DFT results

rev-vdW-DF2 with HSE06 band edges gives interstitial W in rutile TiO2 (P42/mnm) (with the pure elements as reservoirs) (remark: a lower state may be missing; the guest may have taken a host atom's site; an unsure finite-size correction; not checked against measurements) a formation energy with Fermi level in mid gap of -4.14 eV and a most stable charge with Fermi level in mid gap of 6 e.

r2SCAN with HSE06 band edges gives the Y_Pb defect in rhombohedral PZT 50/50 (Pb2ZrTiO6) (R3m) (substitutional 3a site bonded to 9 O, mean bond length at the site 2.77 Å, atoms exchanged with the pure elemental phases) (remark: not checked against measurements) a formation energy with Fermi level in mid gap of -5.58 eV and a most stable charge with Fermi level in mid gap of 1 e.

rev-vdW-DF2 with HSE06 band edges gives the N_i defect in zinc-blende boron phosphide (F-43m) (chemical potentials referenced to the elemental phases) (remark: a lower state may be missing; not checked against measurements) a formation energy with Fermi level in mid gap of 3.63 eV and a most stable charge with Fermi level in mid gap of 1 e.

r2SCAN+rVV10 with HSE06 band edges predicts that the H_S defect in rhombohedral molybdenum disulfide (substitutional 3a site bonded to 3 Mo, mean bond length at the site 2.40 Å, atoms exchanged with the pure elemental phases) (remark: not checked against measurements) has a formation energy with Fermi level in mid gap of 2.71 eV and a most stable charge with Fermi level in mid gap of 0.00 e.

r2SCAN with HSE06 band edges gives the Y_In defect in monoclinic ordered In0.125Al0.875N (Cm) (ordered alloy, chemical potentials referenced to the elemental phases) (remark: not checked against measurements) a formation energy with Fermi level in mid gap of -2.02 eV and a most stable charge with Fermi level in mid gap of 0.00 e.

rev-vdW-DF2 with HSE06 band edges predicts that the P_Ge defect in tetragonal ordered Ge0.25Si0.75 (P-4m2) (ordered alloy, chemical potentials referenced to the elemental phases) (remark: not checked against measurements) has a formation energy with Fermi level in mid gap of -0.11 eV and a most stable charge with Fermi level in mid gap of 1 e.

rev-vdW-DF2 with HSE06 band edges predicts that the Cl_O defect in cubic strontium titanate (chemical potentials referenced to the elemental phases) (remark: not converged with the cell's size; not checked against measurements) has a formation energy with Fermi level in mid gap of 2.19 eV and a most stable charge with Fermi level in mid gap of 1 e.

DFT-HSE06 predicts that As on O's site in cubic Sc2O3 (Ia-3) (with the pure elements as reservoirs) (remark: not checked against measurements) has a formation energy with Fermi level in mid gap of 8.07 eV, a most stable charge with Fermi level in mid gap of 1 e, a formation energy with Fermi level at valence band top (charge +4) of -2.24 eV, a formation energy with Fermi level at valence band top (charge +3) of -0.22 eV, a formation energy with Fermi level at valence band top (charge +1) of 5.21 eV and a formation energy with Fermi level at valence band top (charge -1) of 12.48 eV.

rev-vdW-DF2 with HSE06 band edges predicts that the Ir_Hf defect in ferroelectric orthorhombic hafnium oxide (chemical potentials referenced to the elemental phases) (remark: not checked against measurements) has a formation energy with Fermi level in mid gap of 9.77 eV and a most stable charge with Fermi level in mid gap of -1 e.

rev-vdW-DF2 with HSE06 band edges predicts that the H_P defect in zinc-blende gallium phosphide (F-43m) (chemical potentials referenced to the elemental phases) (remark: not checked against measurements) has a formation energy with Fermi level in mid gap of 2.95 eV and a most stable charge with Fermi level in mid gap of 0.00 e.

rev-vdW-DF2 with HSE06 band edges predicts that B on O's site in alpha-quartz GeO2 (P3121) (with the pure elements as reservoirs) (remark: not checked against measurements) has a formation energy with Fermi level in mid gap of 1.92 eV and a most stable charge with Fermi level in mid gap of 1 e.

r2SCAN with HSE06 band edges predicts that the In_C defect in diamond (carbon) (chemical potentials referenced to the elemental phases) (remark: not converged with the cell's size; not checked against measurements) has a formation energy with Fermi level in mid gap of 14.43 eV and a most stable charge with Fermi level in mid gap of -1 e.

DFT-HSE06 predicts that the Co_i defect in monoclinic ordered Ga0.125Al0.875N (Cm) (ordered alloy, chemical potentials referenced to the elemental phases) (remark: a lower state may be missing; a hybrid suits this metal reservoir poorly; not checked against measurements) has a formation energy with Fermi level in mid gap of 4.09 eV, a most stable charge with Fermi level in mid gap of 1 e, a formation energy with Fermi level at valence band top (charge +3) of 0.02 eV, a formation energy with Fermi level at valence band top (charge +2) of 0.18 eV, a formation energy with Fermi level at valence band top (charge +1) of 1.47 eV and a formation energy with Fermi level at valence band top (charge 0) of 5.60 eV.

DFT-HSE06 gives the Li_Be defect in wurtzite beryllium oxide (P63mc) (chemical potentials referenced to the elemental phases) (remark: a lower state may be missing; not checked against measurements) a formation energy with Fermi level in mid gap of 1.05 eV, a most stable charge with Fermi level in mid gap of -1 e, a formation energy with Fermi level at valence band top (charge +1) of 4.79 eV, a formation energy with Fermi level at valence band top (charge 0) of 5.03 eV and a formation energy with Fermi level at valence band top (charge -1) of 5.83 eV.

rev-vdW-DF2 with HSE06 band edges gives the P_Zr defect in baddeleyite (zirconia) (chemical potentials referenced to the elemental phases) (remark: not checked against measurements) a formation energy with Fermi level in mid gap of 6.40 eV and a most stable charge with Fermi level in mid gap of 1 e.

r2SCAN with HSE06 band edges gives the Sb_Ta defect in anosovite-type tantalum(V) nitride (Wyckoff position 8f, coordinated by 6 N at 2.09 Å on average, all Δμ = 0) (remark: not checked against measurements) a formation energy with Fermi level in mid gap of 5.36 eV and a most stable charge with Fermi level in mid gap of 0.00 e.

r2SCAN with HSE06 band edges predicts that the Re_Ga defect in monoclinic gallium oxide (4i lattice site bonded to 6 O, mean bond length 2.00 Å, formation energies referenced to the elements in their standard phases) (remark: not checked against measurements) has a formation energy with Fermi level in mid gap of 1.59 eV and a most stable charge with Fermi level in mid gap of 1 e.

rev-vdW-DF2 with HSE06 band edges gives interstitial Al in MgO (Fm-3m) (with the pure elements as reservoirs) (remark: a lower state may be missing; an unsure finite-size correction; not checked against measurements) a formation energy with Fermi level in mid gap of 6.08 eV and a most stable charge with Fermi level in mid gap of 3 e.

rev-vdW-DF2 with HSE06 band edges predicts that the I_Te defect in alpha-germanium telluride (chemical potentials referenced to the elemental phases) (remark: not checked against measurements) has a formation energy with Fermi level in mid gap of 0.45 eV and a most stable charge with Fermi level in mid gap of 1 e.

rev-vdW-DF2 with HSE06 band edges gives the Sb_W defect in 2H-tungsten diselenide (chemical potentials referenced to the elemental phases) (remark: not checked against measurements) a formation energy with Fermi level in mid gap of 4.18 eV and a most stable charge with Fermi level in mid gap of -1 e.

r2SCAN with HSE06 band edges predicts that the Ag_i defect in zinc-blende aluminum arsenide (chemical potentials referenced to the elemental phases) (remark: a lower state may be missing; not checked against measurements) has a formation energy with Fermi level in mid gap of 1.93 eV and a most stable charge with Fermi level in mid gap of 1 e.

r2SCAN with HSE06 band edges gives the Na_i defect in alpha-silicon nitride (chemical potentials referenced to the elemental phases) (remark: a lower state may be missing; not checked against measurements) a formation energy with Fermi level in mid gap of -0.31 eV and a most stable charge with Fermi level in mid gap of 1 e.

DFT-HSE06 predicts that the Pd_Zn defect in wurtzite zinc oxide (P63mc) (chemical potentials referenced to the elemental phases) (remark: a hybrid suits this metal reservoir poorly; not checked against measurements) has a formation energy with Fermi level in mid gap of 4.21 eV, a most stable charge with Fermi level in mid gap of 0.00 e, a formation energy with Fermi level at valence band top (charge +1) of 3.00 eV, a formation energy with Fermi level at valence band top (charge 0) of 4.21 eV and a formation energy with Fermi level at valence band top (charge -1) of 6.66 eV.

DFT-HSE06 gives the C_Sb defect in orthorhombic antimony selenide (4c site, 5 selenium neighbours, average distance 2.84 Å, chemical potentials fixed at the pure-element values) (remark: not checked against measurements) a formation energy with Fermi level in mid gap of 3.61 eV, a most stable charge with Fermi level in mid gap of 1 e, a formation energy with Fermi level at valence band top (charge +1) of 2.88 eV, a formation energy with Fermi level at valence band top (charge 0) of 3.87 eV and a formation energy with Fermi level at valence band top (charge -1) of 5.16 eV.

r2SCAN+rVV10 with HSE06 band edges predicts that the Sr_W defect in tungstenite (tungsten disulfide) (P63/mmc) (chemical potentials referenced to the elemental phases) (remark: not converged with the cell's size; a lower state may be missing; not checked against measurements) has a formation energy with Fermi level in mid gap of 3.50 eV and a most stable charge with Fermi level in mid gap of -1 e.

r2SCAN with HSE06 band edges gives the Be_Pb defect in orthorhombic lead zirconate (4g Wyckoff position, first shell of 4 oxygen atoms at an average distance of 2.50 Å, atoms exchanged with pure elemental reservoirs) (remark: a lower state may be missing; not checked against measurements) a formation energy with Fermi level in mid gap of -1.97 eV and a most stable charge with Fermi level in mid gap of 0.00 e.

rev-vdW-DF2 with HSE06 band edges gives the Si_i defect in zinc-blende indium antimonide (F-43m) (chemical potentials referenced to the elemental phases) (remark: an unsure finite-size correction; a lower state may be missing; not checked against measurements) a formation energy with Fermi level in mid gap of 1.94 eV and a most stable charge with Fermi level in mid gap of 2 e.

DFT-HSE06 predicts that Al on Hf's site in HfZrO4 (P21) (an ordered alloy, with the pure elements as reservoirs) (remark: a hybrid suits this metal reservoir poorly; not checked against measurements) has a formation energy with Fermi level in mid gap of 3.52 eV, a most stable charge with Fermi level in mid gap of -1 e, a formation energy with Fermi level at valence band top (charge +1) of 3.71 eV and a formation energy with Fermi level at valence band top (charge -1) of 6.39 eV.

rev-vdW-DF2 with HSE06 band edges predicts that the Ti_i defect in cubic zinc selenide (chemical potentials referenced to the elemental phases) (remark: a lower state may be missing; not checked against measurements) has a formation energy with Fermi level in mid gap of 1.41 eV and a most stable charge with Fermi level in mid gap of 2 e.

r2SCAN with HSE06 band edges gives the Sn_B defect in cubic boron arsenide (F-43m) (chemical potentials referenced to the elemental phases) (remark: not converged with the cell's size; not checked against measurements) a formation energy with Fermi level in mid gap of 3.78 eV and a most stable charge with Fermi level in mid gap of 1 e.

rev-vdW-DF2 with HSE06 band edges predicts that a vanadium-for-In substitution in zinc-blende indium arsenide (F-43m) (chemical potentials referenced to the elemental phases) (remark: not checked against measurements) has a formation energy with Fermi level in mid gap of 0.84 eV and a most stable charge with Fermi level in mid gap of 0.00 e.

rev-vdW-DF2 with HSE06 band edges gives the Ga_In defect in cubic indium oxide (substitutional 8a site bonded to 6 O, mean bond length at the site 2.18 Å, atoms exchanged with the pure elemental phases) (remark: not checked against measurements) a formation energy with Fermi level in mid gap of -0.48 eV and a most stable charge with Fermi level in mid gap of 0.00 e.